formula & case & theory & remark & non-dissociative adsorption energy (negative if bound) [eV] \\
\hline
bare Ru(0001) surface & tricarbonyl(trimethylenemethane)ruthenium adsorbed on a full inhibitor layer of ethanol (bound by EtOH → C2H5O* + ½ H2; 5.7 per nm²), less one molecule per cell,, 1.57 nm² of surface per supercell & rev-vdW-DF2//r2SCAN+rVV10 & not checked against measurements; it binds more strongly between the inhibitors & -0.33 \\
amorphous SiO2 with 4.1 OH per nm² & tetrakis(dimethylamido)hafnium adsorbed on a full inhibitor layer of pivalic acid (bound by tBuCOOH + OH* → C5H9O2* + H2O; 2.8 per nm²), less one molecule per cell,, 1.45 nm² cell & rev-vdW-DF2//r2SCAN+rVV10 & not checked against measurements; one patch of a glass that a learned potential made; the slab has a lower form & -0.85 \\
amorphous Al₂O₃ with 7.2 OH/nm² & WCl5 adsorbed on a full inhibitor layer of aniline (bound by aniline + OH* → C6H6N* + H2O; 4.5 per nm²), 1.11 nm² of surface per supercell & r2SCAN+rVV10 & not checked against measurements; one patch of a glass that a learned potential made; the slab has a lower form & -0.44 \\
a-Si₃N₄ with 4.3 NH₂/nm² and 4.3 NH/nm² & MoCl5 adsorbed on a full inhibitor layer of octylphosphonic acid (bound by OctPO3H2 + NH2* → PC8H18O3* + NH3; 4.3 per nm²), 1.16 nm² of surface per supercell & optB88-vdW//r2SCAN+rVV10 & not checked against measurements; one patch of a glass that a learned potential made; the slab has a lower form & -0.72 \\
bare W(110) surface & bis(ethylcyclopentadienyl)ruthenium adsorbed on a full inhibitor layer of butanethiol (bound by BuSH → C4H9* + S* + ½ H2; 2.7 per nm²), 1.48 nm² of surface per supercell & rev-vdW-DF2//r2SCAN+rVV10 & not checked against measurements & -0.82 \\
clean (100) surface of TiN & MoF6 adsorbed on a full inhibitor layer of butylphosphonic acid (bound by BuPO3H2 → PC4H10O3* + ½ H2; 5.6 per nm²), 1.78 nm² of surface per supercell & rev-vdW-DF2//r2SCAN+rVV10 & not checked against measurements; the adsorbed precursor is ionized, so this holds only at about one per cell & -0.96 \\
bare Mo(110) surface & aniline adsorbed, 1.12 nm² of surface per supercell & RPBE//r2SCAN+rVV10 & not checked against measurements & -1.28 \\
amorphous HfO2 with 6.7 OH per nm² & tetrakis(dimethylamido)hafnium adsorbed on a full inhibitor layer of trimethoxy(propyl)silane (bound by Si(nPr)(OMe)3 + H* → SiC5H13O2* + CH4O; 2.5 per nm²), 1.19 nm² cell & r2SCAN+rVV10 & not checked against measurements; one patch of a glass that a learned potential made & -0.69 \\
bare Cu(111) surface & bis(ethylcyclopentadienyl)ruthenium adsorbed on a full inhibitor layer of diethyl sulfide (bound by Et2S → C4H9S* + ½ H2; 2.7 per nm²), less one molecule per cell,, 1.48 nm² of surface per supercell & r2SCAN+rVV10 & not checked against measurements & -1.06 \\